| crystal | symmetry | case | theory | result |
|---|---|---|---|---|
| Hg2GeSiAs4 | I-4 | Li_Hg center, 2c (0, 0.5, 0.25) | HSE | (0/-) level relative to the valence band maximum 0.04 eV; (0/-) level's depth below the conduction band minimum 0.05 eV |
| TiNiBe4 | F-43m | - | r²SCAN | volume per atom 9.6 Å3/atom |